epsilon-MoO3, Sn substitutional on Mo (Sn_Mo), 1 in every 8 substituted / r2SCAN+rVV10 / a-axis length 3.920 Å / lattice parameter b 3.702 Å / c 7.060 Å / mean dopant–neighbour distance over the 4 closest atoms 2.014 Å / change in average atomic volume 0.809 %
Mg3Ir2CuIn3 [No. 189], Ca substitutional on Mg (Ca_Mg), 1 in every 9 substituted / DFT (r2SCAN) / a-axis length 7.646 Å / c 3.205 Å / mean dopant–neighbour distance over the 13 closest atoms 3.083 Å / change in average atomic volume 2.174 %
WC-type MoP / DFT (r2SCAN) / a-axis length 3.236 Å / c 3.180 Å [experiment: a = 3.23, c = 3.207 Å (WC type, hexagonal)]
Zr2Sn3S3Se7 [No. 1] / r2SCAN+D3(BJ) / a-axis length 3.758 Å / lattice parameter b 8.883 Å / c 11.94 Å